Simulation summary

Calculations on a hafnium-on-gallium substitution in ZnInGaO₄ [R3m] (ordered model, q = +1) with r2SCAN yield a distance of the hafnium atom from its nominal lattice position of 0.01 angstrom.

With HSE06, we obtain for Co on Hf's site in monoclinic HfO2 [P21/c] (charge +2, spin 3/2, about C1 symmetry, nucleus: O with 3 Hf at 2.06 to 2.12 Å, 5.2 Å from the atom with the most spin) (remark: a lower, rearranged state exists; the ground state is unsure) an oxygen-17 hyperfine interaction tensor eigenvalue closest to zero of 0.48 MHz, a ¹⁷O A-tensor eigenvalue of intermediate magnitude of 0.67 MHz, a largest-magnitude principal value of the ¹⁷O hyperfine tensor of -14.6 MHz and a core spin-polarisation contribution to A_iso(¹⁷O) of 4.25 MHz.

With ωB97M-V//ωB97X-D3(BJ), we obtain for the gas-phase dissociative electron attachment e⁻ + CF3OCF3 → CF3OCF2 + F⁻ (parent molecule: bis(trifluoromethyl) ether) (remark: not checked against measurements) a reaction threshold energy from thermochemistry at 0 K of 2.10 eV.

Calculations on an ordered monolayer of the alkyne C10H18 (R-C≡CH → RCC* + ½ H2, R = octyl) on clean Cu(100) single-crystal surface (grafting density 3.94 molecules/nm², 1 per simulation cell) with r²SCAN+rVV10 on rev-vdW-DF2 geometries (remark: not checked against measurements) yield a reaction energy per molecule relative to the uncoated surface and gas-phase molecules (negative = favorable) of -2.05 eV and a φ (uncoated substrate) of 4.69 eV.

Calculations on a freestanding [100]-oriented nanowire, 0.84 nm in diameter, of RhSi [P2₁3] (20 atoms per unit cell, composition Rh₁₀Si₁₀) with r2SCAN yield an average bond length change upon relaxation from the ideal cut of -1.7 % and a maximum internuclear distance across the wire of 6.9 angstrom.

With rev-vdW-DF2, we obtain for NbCl adspecies on the Si termination of NbSi₂(101̄2) a shortest Nb-Si distance (adsorbate Nb, surface Si) of 2.56 angstrom, a shortest Nb(adsorbate)–Nb(surface) bond length of 3.19 angstrom and an intra-adsorbate Nb–Cl bond length of 2.31 angstrom.

Calculations on the TiAl thermal ALD recipe (first pulse: TiCl₄, second pulse: Al(C₂H₅)₃, substrate: Al-terminated γ-TiAl(110)) (doses: 10 Pa for 2 s then 100 Pa for 10 s, with 5 s purges) with a mean-field microkinetic model on r²SCAN+rVV10//rev-vdW-DF2 (worse than guessing on published processes) (remark: this model missed its lab check; saturation is unsure, as dense layers rebuild the surface; the slab's lower magnetic state isn't used; etching, with solid C favoured; that may be false, as this functional puts deposition too far uphill; the amount may depend on the film's assumed reach; the co-reactant alone keeps depositing its own metal; etching may be this functional's error) yield a net Al atom uptake per ALD cycle at 400 °C of -7.5 atoms/nm² and a net Ti atom uptake per ALD cycle at 400 °C of -7.5 atoms/nm².

With r2SCAN, we obtain for carbon-vacancy-assisted migration of carbon-site nitrogen in diamond (C) (path: the lowest for long-range travel, charge 0) (remark: this method missed its lab check) a migration volume (positive if pressure raises the barrier) of -1.9 Å3, a minimum ∂Em/∂ε_biax over orientations, (001) plane, tensile strain positive of 73 meV/%, a dE_m/dε for in-plane biaxial strain, (001) plane (ε > 0 in tension, max. over orientations) of 108 meV/%, a smallest signed change in migration barrier per unit tensile strain over all orientations, uniaxial stress along [110] of -121 meV/% and a (∂Em/∂ε)_max over orientations, uniaxial stress along [110], tension positive of 222 meV/%.

Calculations on the gas-phase dissociative electron attachment e⁻ + SiF(OMe)2 → SiF(OMe)⁻ + OCH3 with CCSD(T)//ωB97X-D3(BJ) (remark: not checked against measurements) yield a reaction threshold energy from thermochemistry at 0 K of 2.88 eV.

Calculations on S on P's site in zinc-blende GaP [F-43m] with HSE06 (remark: this method missed its lab check) yield a maximum stable charge state of 1 e and a lower end of the stable charge-state range of 0.00 e.

With rev-vdW-DF2, we obtain for Si/Ti-terminated Ti₅Si₃(0001) with adsorbed SiCl₃OCH(CH₃)₂ (remark: this method missed its lab check; the program warned about an electronic state; some starts fell apart, so it may be short-lived) an adsorption energy E_ads (negative = bound) of -2.57 eV and an E_form relative to CH₄, H₂O, SiH₄, HCl and H₂ gases of -3.84 eV.

With transition-state theory on ωB97M-V//r²SCAN+rVV10, we obtain for MoO2Cl2 adsorbed on a full inhibitor layer of butylphosphonic acid (bound by BuPO3H2 + OH* → PC4H10O3* + H2O; 5.4 per nm²), less one molecule per cell, on amorphous Al₂O₃ surface with an OH density of 7.2 nm⁻² (supercell area of 1.11 nm²) (remark: not checked against measurements; one patch of a glass that a learned potential made; the reference layer relaxed to a lower form; the slab has a lower form; with estimated vibrations) an Arrhenius activation energy for molecular desorption (400 °C) of 1.28 eV, a log10 of the first-order rate constant for molecular desorption in s⁻¹ at 250 °C of 6.1, a log10 of the first-order rate constant for molecular desorption in s⁻¹ at 400 °C of 8.8 and a log10 of the first-order rate constant for molecular desorption in s⁻¹ at 550 °C of 10.6.

With ωB97M(2)//PBE0-D3(BJ), we obtain for the gas-phase reaction Li(hfac) + H2O → Li(OH) + Hhfac (hfac: hexafluoroacetylacetonato) (remark: not checked against measurements) a ΔH(298 K) of reaction of 179.0 kJ/mol.

Calculations on a Zn atom (bonded to 5 O at 1.88 to 2.29 Å) in amorphous In-Ga-Zn oxide (In:Ga:Zn = 1:3:2) (defect-free, quenched sample 2) with LAK on r²SCAN geometries (remark: such values missed their lab check; a learned potential made the glass) yield a ⁶⁷Zn quadrupolar coupling constant C_Q of -26.6 MHz.

Calculations on a Si dangling bond with three O back bonds near the interface of SiO₂ on 4H-SiC{0001} polar faces (4.6 Å into the amorphous SiO2 from interface 1, the Si face, (0001), of 4H-SiC against SiO2, total charge 0, reaction: Si-Cl + H2O → Si-OH + HCl) with RPBE (remark: one path at one site in one model; an end point may not be fully relaxed; a higher saddle may be missing; the path dips below its end; the products have a lower arrangement; not checked against measurements) yield an activation energy for the reverse reaction, Ea,r of 1.00 eV.

With ωB97M-V/SMD//B3LYP-D4, we obtain for Ge-Si bond breaking by HF₂⁻(aq) in SiGe modeled as a GeH(SiH₃)F-SiH₃ cluster (3 additional explicit H₂O, etchant at 1 mol L⁻¹, associative reaction path) (remark: this method missed its lab check; no saddle was found, so a constrained structure stands in for it) a ΔE(TS2, Ge–Si cleavage) relative to separated reactants of 94.5 kJ/mol.

With scalar-relativistic r²SCAN, we obtain for the vanadium–chromium neutral-atom pair in isolation (lowest-energy state found, separate α and β spatial orbitals) a total spin squared ⟨S²⟩ at an interatomic distance of 0.5 Å of 3.76, a total spin squared ⟨S²⟩ at an interatomic distance of 0.6 Å of 0.76, a total spin squared ⟨S²⟩ at an interatomic distance of 0.7 Å of 0.76, a total spin squared ⟨S²⟩ at an interatomic distance of 0.8 Å of 0.75, a total spin squared ⟨S²⟩ at an interatomic distance of 0.9 Å of 0.75 and a total spin squared ⟨S²⟩ at an interatomic distance of 1 Å of 0.75.

Calculations on interstitial iron in AlN (+2 charge state, 1 × 10²⁰ defects per cm³, excluding phonon scattering by free carriers) with HSE06 (partly with r²SCAN force constants) + T-matrix and Boltzmann transport (remark: the same calculation in r2SCAN missed its lab check on dopants that give free carriers; the defect's scattering is probably a little low) yield an average inverse relaxation time for phonon-defect scattering at 2 THz (force-constant change ΔK only) of 0.20 ns⁻¹, an average inverse relaxation time for phonon-defect scattering at 3 THz (force-constant change ΔK only) of 1.0 ns⁻¹, an average inverse relaxation time for phonon-defect scattering at 4 THz (force-constant change ΔK only) of 3.0 ns⁻¹, an average inverse relaxation time for phonon-defect scattering at 6 THz (force-constant change ΔK only) of 30 ns⁻¹, an average inverse relaxation time for phonon-defect scattering at 8 THz (force-constant change ΔK only) of 98 ns⁻¹ and an average inverse relaxation time for phonon-defect scattering at 12 THz (force-constant change ΔK only) of 110 ns⁻¹.

Calculations on interstitial hydrogen in GaN (charge 0, spin 1/2, about C3v symmetry, nucleus: Ga with 4 N at 1.95 to 1.98 Å and 1 H at 2.05 Å, 2.05 Å from the atom with the most spin, mean of 3 alike) with PBEsol on HSE06 geometries (remark: this charge is never the stable one; the isotropic part lacks core polarization) yield a ⁶⁹Ga isotropic hyperfine coupling of -49.1 MHz and a dipolar hyperfine coupling T(⁶⁹Ga) (A∥ = A_iso + 2T) of 4.19 MHz.

With HSE06, we obtain for a titanium-on-molybdenum substitution in 2H-MoSe₂ (remark: less sure for a partly filled d or f shell; this method missed its lab check) a (2-/-) level relative to the valence band maximum of 0.75 eV and a (2-/-) level's depth below the conduction band minimum of 0.67 eV.

Calculations on the gas-phase fragmentation [SiF₂(SH)]⁺ → [SiF₂]⁺ + SH with ωB97M-V//ωB97X-D3(BJ) (remark: not checked against measurements) yield a 0 K dissociation energy of 4.59 eV.

Calculations on VZn3 [Pm-3m] with optB88-vdW//rev-vdW-DF2 (remark: not checked against measurements) yield a formation free energy at 200 °C including harmonic vibrational contributions of -0.006 eV atom⁻¹, a formation free energy at 300 °C including harmonic vibrational contributions of 0.003 eV atom⁻¹ and a formation free energy at 400 °C including harmonic vibrational contributions of 0.012 eV atom⁻¹.

With ωB97M-V//ωB97X-D3(BJ), we obtain for the gas-phase dissociative electron attachment e⁻ + InMe(SMe) → InMe⁻ + SMe (remark: not checked against measurements) a reaction threshold energy from thermochemistry at 0 K of 1.44 eV.

Calculations on barium-doped HfO₂, monoclinic P21/c polymorph, 3.12% cation-site substitution, 1.56% of O sites vacant as compensation (epitaxially strained to the (001) plane of the polar phase at +3% biaxial strain, in its own lowest-energy orientation, single Hf₃₁BaO₆₃ SQS) with r²SCAN+rVV10 yield a mean Ba charge state from Bader partitioning, positive for electron loss of 1.54 e, a mean Hf charge state from Bader partitioning, positive for electron loss of 2.72 e and a mean O charge state from Bader partitioning, positive for electron loss of -1.36 e.